Computed values

Q: What does GGA-PBEsol give for the (110) surface of tetragonal TiIr2In (P4/mmm, no. 123) (10.5 Å thin film)?
A: The near-Fermi-level density of states (DOS, window half-width ≈ 0.2 eV) is 0.571 states/eV per atom.

Task: estimate the r²SCAN result for Mn2AlZn (P4/mmm).
Answer: c-axis length 3.674 angstrom, ρ 6.172 g/cm³, mean distance to the closest neighbouring atom 2.660 angstrom, mean interatomic distance between aluminum and its 12 nearest neighbouring atoms 2.681 angstrom and mean interatomic distance between zinc and its 12 nearest neighbouring atoms 2.681 angstrom

Task: estimate the HSE result for a two-dimensional (2D) nanosheet of ScPS4 (scandium thiophosphate).
Answer: unit-cell parameter a 6.237 angstrom, unit-cell parameter b 6.530 angstrom and geometric thickness (center to center of the outermost atoms) 4.870 angstrom

Q: What does GAM give for rhombohedral MgNi2IrO6 (R3, no. 146)?
A: The highest spin moment of any atom is 1.304 Bohr magnetons.